DFT results

Q: What does r2SCAN ΔSCF on r2SCAN+rVV10 geometries give for a surface Al atom (bonded to H and 3 O; 0.6 Å above the adsorbate-free surface's top heavy atom) beside the adsorbed product of the step H2 → H* + H* (H2 dissociates at a bond to H) on clean α-Al₂O₃(0001) surface (coverage 0.73 per nm²) (remark: the product may have lower forms)?
A: The aluminum 2p3/2 core-electron binding energy shift (ΔCEBE) from the same level in the substrate is -0.62 eV, the initial-state contribution to the substrate-referenced aluminum 2p3/2 binding-energy shift is -1.05 eV and the core-hole screening contribution to the Al 2p3/2 BE shift relative to the substrate signal is 0.43 eV.